Computed values

## α-Bi2Se3, P substitutional on Se, 6c Wyckoff site, 3 Bi neighbors, mean distance 2.85 Å
r2SCAN+rVV10 results
Bader charge of the P atom in charge state +5: 0.37 e
Bader charge of the P atom in charge state -1: -0.67 e